Simulation summary

According to rev-vdW-DF2, AuAlTeSe (space group P4/nmm) (ε_biax = -1.5% in the (001) plane) has a theoretical VBM–CBM gap of 0.00 eV. At the LAK level, beryllium sulfate (space group I-4) shows a theoretical VBM–CBM gap of 7.79 eV. According to DFT-r2SCAN, HfNb3O8 (space group Immm) (-2.4% biaxial strain in the (001) plane) has a theoretical VBM–CBM gap of 0.00 eV. According to DFT-PBEsol, CoNiGeSi (space group P21) has a theoretical VBM–CBM gap of 0.00 eV. Experimentally, SrTiO3 (Pm-3m) has a band gap of 3.2 eV (298 K). At the DFT-HSE06 level, cubic strontium titanate (space group Pm-3m) shows a theoretical VBM–CBM gap of 3.27 eV. According to PBE0@PBE, barium antimonate (space group P-31m) (ε_biax = +1.6% in the (0001) plane) has a theoretical VBM–CBM gap of 5.08 eV. According to DFT-PBEsol, SnZn2Se2Te (space group P3m1) has a theoretical VBM–CBM gap of 0.23 eV. At the DFT-HSE06 level, Sc2MoN2O2 (space group P-6m2) shows a theoretical VBM–CBM gap of 0.00 eV. According to DFT-PBE, YMg2 (space group P63/mmc) has a theoretical VBM–CBM gap of 0.00 eV. At the GFN1-xTB (tight binding) level, GeSi11C2 (space group R3m) shows a theoretical VBM–CBM gap of 0.00 eV. At the WC level, a nanosheet of molybdenum diselenide shows a theoretical VBM–CBM gap of 1.57 eV. As measured, unstrained TiB (Pnma) has a band gap of 0 eV (a metal, no gap). At the DFT-PBE level, FeB-type titanium monoboride (under +4.5% shear between [100] and [001]) shows a theoretical VBM–CBM gap of 0.00 eV. At the r²SCAN+rVV10 level, ordered Sn0.625Ge0.375O (space group Cm) (at 1 gigapascals) shows a theoretical VBM–CBM gap of 1.58 eV. Experimentally, unstrained BeSe (F-43m) has a band gap of 4.2 eV. At the MS2 level, zinc blende beryllium selenide (uniaxially strained by -2% along [110]) shows a theoretical VBM–CBM gap of 2.92 eV. At the DFT-HSE06 level, GeSi5C6 (space group P3m1) shows a theoretical VBM–CBM gap of 2.60 eV. At the DFT (LDA) level, ordered MoVS3.5Se0.5 (space group Pm) (-3% uniaxial deformation along [001], cell otherwise fixed) shows a theoretical VBM–CBM gap of 0.00 eV. At the DFT-HSE06 level, a sheet of HfZrSn2Se8 (remark: doubtful: the step to a band edge, which was taken from another method's bands, may not hold here) shows a theoretical VBM–CBM gap of 0.00 eV. According to DFT-r2SCAN, Ag3Cu3AlSn (space group Pm) has a theoretical VBM–CBM gap of 0.00 eV. At the HSE06@PBE level, Ag3AsSe3 (space group R3c) ((0001) plane strained biaxially by -3%, remaining dimensions unchanged) shows a theoretical VBM–CBM gap of 1.16 eV. When PbSe (Fm-3m) is measured, the band gap is 0.27 eV (approximate). According to GW (G0W0@LDA), B1 lead selenide has a theoretical VBM–CBM gap of 0.52 eV. According to vdW-DF2, zinc metasilicate (space group C2/m) (ε_biax = -1.6% in the (010) plane) has a theoretical VBM–CBM gap of 2.74 eV. At the HSE06@PBE level, CaPbPt3O8 (space group R3m) (+3% uniaxial strain along [11-20]) shows a theoretical VBM–CBM gap of 1.54 eV. At the PBE+D3(BJ) level, orthorhombic SiS2 (space group Ibam) shows a theoretical VBM–CBM gap of 2.60 eV. In experiments on unstrained CaF2 (Fm-3m), the band gap is 12.6 eV. At the DFT-PBEsol level, calcium fluoride (space group Fm-3m) (uniaxially strained by +3% along [001]) shows a theoretical VBM–CBM gap of 7.01 eV. According to DFT-PBE, InBAs2 (space group P-4m2) (ε_biax = +3% in the (001) plane) has a theoretical VBM–CBM gap of 0.00 eV. According to HSEsol, InBiF4 (space group Cmmm) has a theoretical VBM–CBM gap of 2.03 eV. According to r²SCAN+rVV10, Rh3PtNi2Al6 (space group P4mm) ((001) plane strained biaxially by -2.25%, remaining dimensions unchanged) has a theoretical VBM–CBM gap of 0.00 eV. At the DFT-PBEsol level, Ca2SeSO2 (space group R3m) shows a theoretical VBM–CBM gap of 0.00 eV. At the HSE06@PBE level, ordered In0.5Ga0.5S (space group R3m) (keeping the InGaSe2 lattice) shows a theoretical VBM–CBM gap of 1.02 eV. According to DFT (LDA), BaSnN3 (space group Pm-3m) (at 1.5 gigapascals) has a theoretical VBM–CBM gap of 0.00 eV. According to DFT-PBE, Ag2Sn2C3 (space group R3m) has a theoretical VBM–CBM gap of 0.00 eV. According to DFT-PBEsol, Ga4TeSeS2 (space group Amm2) has a theoretical VBM–CBM gap of 0.00 eV.